DFT results

We ran DFT-HSE06 on Nb2Au4Cd3 (space group No. 164) (at the lattice parameters of Zr2Au4Cd3) and found that its calculated band-gap energy is 0.00 eV.

When ordered Ge0.75Si0.25C (space group No. 187) (+1% [11-20] uniaxial strain) is calculated with GW (G₀W₀@r2SCAN), the calculated band-gap energy is 2.13 eV.